Relaxed structures from a DFT study of these cases:
- solid Fe(C5F5)(C5H5) (C5F5 has SMILES Fc1c(F)c(F)[c-](F)c1F); molecular crystal
- gaseous Fe(C5F5)(C5H5) (C5F5 has SMILES Fc1c(F)c(F)[c-](F)c1F)

They can include metastable forms, forms that only their symmetry keeps from distorting, and reference structures, such as a clean host or a free molecule. Many lattices were held, and may come from another functional.

The crystal (Fe(C5F5)(C5H5)), relaxed in rev-vdW-DF2 with the lattice free:
{"group": "P2_1/m", "cell": {"a": 6.589, "b": 10.584, "c": 6.952, "beta": 110.7}, "sites": [["C", "2e", 0.1806, 0.75, 0.0947], ["C", "2e", 0.3119, 0.25, 0.9155], ["C", "4f", 0.1935, 0.1823, 0.5762], ["C", "4f", 0.2267, 0.6406, 0.2241], ["C", "4f", 0.2668, 0.1404, 0.7858], ["C", "4f", 0.3017, 0.6825, 0.4332], ["F", "2e", 0.1199, 0.75, 0.8869], ["F", "4f", 0.2159, 0.5189, 0.1607], ["F", "4f", 0.3764, 0.6082, 0.6024], ["Fe", "2e", 0.006, 0.75, 0.2779], ["H", "2e", 0.3657, 0.25, 0.0826], ["H", "4f", 0.1419, 0.1221, 0.4404], ["H", "4f", 0.2797, 0.0428, 0.8374]]}

A free molecule (10 C, 5 F, 1 Fe and 5 H atoms), relaxed in rev-vdW-DF2:
21
pbc="F F F"
H 1.628 -2.266 -0.323
H 1.783 -0.274 -2.154
H 1.436 -1.135 2.132
H 1.685 2.089 -0.831
H 1.471 1.557 1.818
F -1.621 -2.512 -0.636
F -1.45 -0.293 -2.675
F -1.836 -1.252 2.099
F -1.558 2.34 -1.201
F -1.797 1.747 1.75
C 1.65 -1.201 -0.107
C 1.732 -0.148 -1.075
C 1.548 -0.603 1.19
C 1.68 1.101 -0.376
C 1.567 0.82 1.024
C -1.567 -1.189 -0.366
C -1.485 -0.136 -1.334
C -1.669 -0.591 0.932
C -1.537 1.113 -0.634
C -1.65 0.832 0.766
Fe -0.008 0 -0.001

A free molecule (10 C, 5 F, 1 Fe and 5 H atoms), relaxed in rev-vdW-DF2:
21
pbc="F F F"
H 0.106 2.225 1.712
H 2.297 1.598 0.247
H -2.076 1.888 0.141
H 1.47 0.874 -2.229
H -1.233 1.053 -2.294
F 2.323 -1.974 -0.199
F -0.108 -2.349 -1.949
F 1.383 -1.043 2.516
F -2.55 -1.651 -0.317
F -1.629 -0.844 2.443
C 0.112 1.93 0.666
C 1.27 1.599 -0.108
C -1.041 1.752 -0.165
C 0.833 1.216 -1.417
C -0.596 1.311 -1.452
C 1.045 -1.705 0.15
C -0.108 -1.883 -0.681
C 0.599 -1.264 1.437
C -1.267 -1.552 0.093
C -0.83 -1.169 1.403
Fe -0.001 -0.012 0.004
